Calculated properties

With r2SCAN+U, we obtain for VPuKBr6 in P-31c a number of 3p electrons per potassium atom in filled states of 6.0, a mean energy of the filled potassium 3p states measured from the valence band edge of -13.33 eV, a number of 6d electrons per plutonium atom in filled states of 1.8, a number of 5f electrons per plutonium atom in filled states of 5.3, a mean energy of the filled plutonium 5f states measured from the valence band edge of -1.11 eV and a number of 3d electrons per vanadium atom in filled states of 3.6.
With r2SCAN+rVV10, we obtain for Cs2LiPuAt6 in Fm-3m a number of 5p electrons per cesium atom in filled states of 6.0, a mean energy of the filled cesium 5p states measured from the Fermi level of -8.88 eV, a number of 6d electrons per plutonium atom in filled states of 2.1, a mean energy of the filled plutonium 6d states measured from the Fermi level of -4.01 eV, a number of 5f electrons per plutonium atom in filled states of 5.3 and a mean energy of the filled plutonium 5f states measured from the Fermi level of -1.15 eV.